(010)-oriented Mo6W3Nb surface [P21/m], 8.9 Å thick layer by r²SCAN+SOC -> theoretical VBM–CBM gap 0.00 eV
antimonselite (antimony(III) selenide), two-dimensional (2D) nanosheet, 1 ML by HSE06@PBE -> E_vac − E_CBM 4.21 eV; vs expt.: Sb2Se3 (Pnma): electron affinity 4.15 eV
SnGa2MgAs4 [I-42m] by r²SCAN -> elastic modulus C33 96.42 GPa, elastic modulus C44 43.12 GPa, Poisson's ratio (Voigt–Reuss–Hill average) 0.272, polycrystalline longitudinal sound velocity 4.713 km/s, isotropic aggregate VS 2.639 km/s, θD from elastic constants 298.6 K
(110)-oriented Heusler InPd2Dy surface, 4.7 Å thick layer by GGA-PBEsol -> spin polarisation near the Fermi level -83.18 %, maximum local spin moment 4.510 μ_B
Au2NiSc3 [P4/mmm], Cu incorporated on the Ni sublattice (CuNi), 1 out of 4 by r²SCAN -> substitution energy 0.37 eV
(100)-oriented Fe4TmSi2 surface [P42/mnm], 6.9 Å thick layer by PBEsol+DMFT -> largest long-lived d-shell local moment in the paramagnetic state 1.629 μ_B, largest instantaneous d-electron local moment 2.263 μ_B, quasi-particle mass in units of the bare band mass 2.704
RbGeO6I [P312], neutral interstitial He atom (He_i), relative to the pure elements, supercell of 27 atoms by SevenNet-l3i5+D3(BJ) (machine-learned potential) -> defect formation energy 0.16 eV
Cs2GeF2Br2Cl2 [Fmmm] by r²SCAN -> electron band mass 0.69 m_e
perovskite lanthanum titanium trioxide [Pnma], Cd incorporated on the La sublattice (CdLa), Cd doping level: 25% by r²SCAN+D3(BJ) -> electronic DOS in a window of about ±0.4 eV centered on the Fermi energy 0.434 states/eV per atom
weberite (AlMgNa2F7), neutral F vacancy defect (VF) (next to 1 Al), relative to the pure elements, supercell of 44 atoms by r²SCAN -> defect formation energy 7.03 eV
ZnMn8Ti2Hf [P3m1] by GGA-PBEsol -> formation energy per atom -0.23 eV per atom
Al5AsTe4 [Immm] by r²SCAN -> electronic DOS in a window of about ±0.4 eV centered on the Fermi energy 0.327 states/eV per atom, G_Hill 33.47 GPa, VRH Young's modulus 84.85 GPa, largest normal-mode wavenumber at the simulation cell's Brillouin-zone center 255.1 1/cm, Poisson's ratio (Voigt–Reuss–Hill average) 0.268, polycrystalline longitudinal sound velocity 4.553 km/s
Zn7Pd2Sc3 [C2/m], Ni incorporated on the Pd sublattice (NiPd), 1 out of 6 by r²SCAN+rVV10 -> electronic DOS in a window of about ±0.4 eV centered on the Fermi energy 0.696 states/eV per atom
CsO3Cl [R3m] by HSE06@PBE -> theoretical smallest direct gap 6.980 eV
ZrBr2I2 [C2/c] by r²SCAN+D3(BJ) -> harmonic average of the effective mass of holes over crystal directions 0.761 m_e
CuAl2-type In2Ag, Ru incorporated on the In sublattice (RuIn), 1 out of 16 by GGA-PBEsol -> electronic DOS in a window of about ±0.4 eV centered on the Fermi energy 0.436 states/eV per atom
In4IrBa [Pmma], Al incorporated on the In sublattice (AlIn) (next to 2 Ir), 1 out of 16 by r²SCAN -> electronic DOS in a window of about ±0.4 eV centered on the Fermi energy 0.342 states/eV per atom
(110)-oriented ZnIrCrTi surface [F-43m], 6.4 Å thick layer by PBEsol+DMFT -> largest long-lived d-shell local moment in the paramagnetic state 4.106 μ_B, largest instantaneous d-electron local moment 4.228 μ_B
Zn2Sc [P6/mmm] by PET-OMAD-S (machine-learned potential) -> elastic modulus C44 44.71 GPa, Poisson's ratio (Voigt–Reuss–Hill average) 0.234, polycrystalline longitudinal sound velocity 5.095 km/s, isotropic aggregate VS 3.001 km/s, θD from elastic constants 387.6 K
ordered Cs0.5K0.5O [C2/c], neutral Cs vacancy defect (VCs), 32-site supercell by HSE (remark: doubtful: the cell's symmetry or starting geometry may have kept it from a lower structure) -> theoretical largest energy gap near the Fermi level 2.887 eV, theoretical HOMO-LUMO gap 0.178 eV, maximum local spin moment 0.201 μ_B
ordered Ge0.7Si0.3 [Cm], neutral Si-on-Ge antisite (SiGe) (site 4 of 7), Si-rich limit, 30-atom supercell by HSE (remark: doubtful: it includes the strain energy of another functional's geometry) -> defect formation energy 0.03 eV
BaAgCuSb2 [P4/nmm], (100) surface, 4.7 Å film by PET-OMat-S (machine-learned potential) -> surface energy γ 0.48 J m⁻²
In2Hf [P4/mmm], Ge incorporated on the In sublattice (GeIn), 1 out of 16 by r²SCAN+D3(BJ)-ATM+SOC (remark: doubtful: it includes the strain energy of another functional's geometry) -> substitution energy -0.16 eV
(10-11)-oriented Al6CuLa2Si4 surface [R-3m], 3.6 Å thick layer by WC (remark: doubtful: it includes the strain energy of another functional's geometry) -> surface energy γ 1.29 J m⁻²
(10-10)-oriented AlGa2Pd4Ca surface [R-3m], 5.0 Å thick layer by HSEsol (remark: doubtful: it includes the strain energy of another functional's geometry) -> surface energy γ 1.21 J m⁻²
ordered In0.75Ga0.25As [P-4m2], Sn incorporated on the In sublattice (SnIn) (site 3 of 3), 1 out of 12 by SG4 (remark: doubtful) -> substitution energy 0.60 eV
Al6ScZr [Fm-3m] by LDA (remark: doubtful: it includes the strain energy of another functional's geometry) -> formation energy per atom -0.51 eV per atom
MnB2 [P6/mmm], Al substituting for B, 1 in 16 by MS1 -> electronic DOS in a window of about ±0.4 eV centered on the Fermi energy 0.183 states/eV per atom, spin polarisation near the Fermi level 7.54 %, total spin magnetic moment of the cell 0.112 μ_B, maximum local spin moment 2.754 μ_B
ordered MgSn0.5Si0.5N2 [I-4], Sb incorporated on the Si sublattice (SbSi), -1.5% (001) epitaxial strain, dopant fraction 1/4 by GGA-PBEsol -> substitution energy 5.31 eV
CdAl4As4S [Cm] by MS0 -> theoretical VBM–CBM gap 2.13 eV
(010)-oriented La4N2O3 surface [C2/m], 5.5 Å thick layer by GGA-PBEsol -> theoretical VBM–CBM gap 0.86 eV
Zr2La2GeO9 [C2/m], P incorporated on the O sublattice (PO) (site 3 of 7), 1 out of 18 by r²SCAN -> substitution energy 5.68 eV